Computed values

Calculations on LaInCuTeSe₂ (space group Pm) with r2SCAN yield a calculated density of 5.743 g/cm^3, an avg. NN distance rNN of 2.749 angstrom, a unit cell dimension a of 9.137 angstrom, a b-axis length of 4.159 angstrom, a length of lattice vector c of 9.392 angstrom and a lattice parameter β (conventional cell) of 102.4 degrees.
With r2SCAN+rVV10, we obtain for CuSn₂Zn₃O₆ (space group P4mm) a calculated density of 5.647 g/cm^3, an avg. NN distance rNN of 2.030 angstrom, a unit cell dimension a of 3.853 angstrom, a length of lattice vector c of 11.75 angstrom and a mean distance d_avg of the 4 nearest atoms from the Cu site of 1.948 angstrom.
Calculations on Ge₂Sb₂Se₅ (space group P3m1) with r2SCAN+rVV10 yield a calculated density of 5.870 g/cm^3, an avg. NN distance rNN of 2.742 angstrom, a unit cell dimension a of 3.911 angstrom and a length of lattice vector c of 33.47 angstrom.
Calculations on C₄H₁₂Sn (space group Pnma) with r2SCAN+D3(BJ) yield a calculated density of 1.774 g/cm^3, an avg. NN distance rNN of 1.151 angstrom, a unit cell dimension a of 13.27 angstrom, a b-axis length of 7.963 angstrom, a length of lattice vector c of 6.334 angstrom and a mean distance d_avg of the 4 nearest atoms from the Sn site of 2.156 angstrom.